DFT results

When In on the Au site (InAu) in PtAu2Zn (space group P4/mmm, no. 123) (1 in 16) is calculated with AM05, the density of states within about 0.4 eV of the Fermi level is 0.214 states/eV per atom.

We ran r2SCAN on a neutral Cu-site vacancy (VCu) in Y3CuO (space group Cmcm, no. 63) (30-atom cell) and found that its density of states within about 0.4 eV of the Fermi level is 0.777 states/eV per atom.

We ran WC on Pt7Pd (space group Fm-3m, no. 225) and found that its density of states within about 0.4 eV of the Fermi level is 1.556 states/eV per atom.

When Pt substituting for Rh (next to 12 Rh) in RuRh (space group P-3m1) (25% Pt) is calculated with r2SCAN, the density of states within about 0.4 eV of the Fermi level is 1.173 states/eV per atom.